First-principles data

- aqueous cleavage of the Si-O bond of Si(OH)2-O in the ring Si(OH)2O(SiH2O) (a cluster model of strained SiO2) by F⁻ with NH4⁺, 3 extra explicit H2O, [preassociated etchant] = 1 M, associative mechanism: ωB97M-V/SMD//B3LYP-D4 (remark: this method missed its lab check) Gibbs energy barrier at 25 °C (largest rise from the reactants or any minimum reached first) 19.1 kJ/mol, log10 of the Eyring rate per bond in s⁻¹ (25 °C, 1 mol/L of preassociated etchant) 9.4
- Ti2AlC (space group No. 194), Ga interstitial defect: RPBE on r2SCAN geometries (remark: not checked against measurements) solution energy (against bulk Ga) 0.44 eV
- amorphous HfO2 capacitor with TaN(001) electrodes and 4.8 excess O atoms per nm², added Si atom (bonded to 4 O at 1.60 to 1.68 Å; 3.0 Å into the amorphous HfO2 from the electrode's outer plane) at Si on Hf's site (3.0 Å into the amorphous HfO2 from the electrode's outer plane) in a stack: r2SCAN ΔSCF (remark: atoms' shifts narrowly missed their lab check; one small model of the interface; the stack has a lower, rebuilt form; includes a wider rearrangement of the stack; the oxide's binding energies are probably too high) core-level Si 2p binding energy (from the Fermi level, calibrated to one measured line) 103.01 eV
- wurtzite ZnO (space group P63mc), Pb on Zn's site, net spin 0 μB at charge +2 and 1 μB at charge +1: HSE06 (remark: such values missed their lab check) emission width at 0 K (electron capture at charge +2) 0.45 eV
- Au, Be on a lattice site: RPBE (remark: the same calculation in PBEsol missed its lab check) relaxation volume -4.6 Å³, slope of the formation energy with tensile biaxial strain in the (111) plane 20 meV/%, slope of the formation energy with tensile strain under uniaxial stress along [100] (minimum over orientations) -14 meV/%, slope of the formation energy with tensile strain under uniaxial stress along [100] (maximum over orientations) 11 meV/%
- rutile GeO2 (space group No. 136), complex formed by Ga substituting for Ge and Ga substituting for Ge, lowest formation energy configuration for each q: DD-r2SCAN (remark: the pair may not be bound; not checked against measurements) lowest principal value of the elastic dipole (positive if it expands the crystal) (charge -2, Fermi level at the valence band top) 11.2 eV, middle principal value of the elastic dipole (positive if it expands the crystal) (charge -2, Fermi level at the valence band top) 11.8 eV, highest principal value of the elastic dipole (positive if it expands the crystal) (charge -2, Fermi level at the valence band top) 13.8 eV
- the second transition state in the aqueous cleavage of the Sc-O bond of ScCl2(H2O)-OSc(OH)2(H2O) (a cluster model of Sc2O3) by H2O2 (keeping its O-O bond), 3 further explicit waters, etchant at 1 mol/L, a path on which the metal first binds the new group; at this point: H transfer: B3LYP-D4/C-PCM Sc-O distance (bond to the leaving group) 2.072 Å, magnitude of the imaginary frequency 275 cm-1
- bare, unpassivated (001) surface of the monoclinic polymorph of HfO2, B atom (in BH4; bonded to 4 H, and to Hf of the surface) of reacted B2H6 (split into BH2 (on Hf and O) and BH4 (on Hf)), adsorbate coverage of 0.95 per nm²: r2SCAN+rVV10 (remark: the surface is metastable, as it has a lower form; other products may be lower) shortest bond length B-H 1.19 Å, longest bond length B-H 1.24 Å, bond length B-Hf (to the surface) 2.32 Å, height above the adsorbate-free surface's top heavy atom 1.0 Å